{"compound": "(0001)-oriented wurtzite-type Ga0.67Sc0.33N between W-terminated WN(0001) electrodes at zero bias", "system": "8 cation planes thick, ordered alloy with zigzag chains of the rarer cation, NiAs-type WN strained to fit the film, single domain", "method": "r²SCAN+rVV10", "remark": "not checked against measurements; an interface reacted", "out-of-plane electric field in the film (negative if it opposes the polarization) [MV/cm]": 0.2}
{"compound": "MFM capacitor at V = 0 (film: Pca21 Hf0.5Zr0.5O2 (001), both electrodes: Mo (110))", "system": "8 cation planes thick, ordered alloy, bcc Mo strained to fit the film, abrupt single-domain model, polarization counted from cubic fluorite, with Ru in place of the metal of the electrode's first plane at its top interface, polarized toward the top interface", "method": "TASK on r²SCAN+rVV10 geometries", "remark": "not checked against measurements; an electrode reconstructed", "out-of-plane electric field in the film (negative if it opposes the polarization) [MV/cm]": 5.3}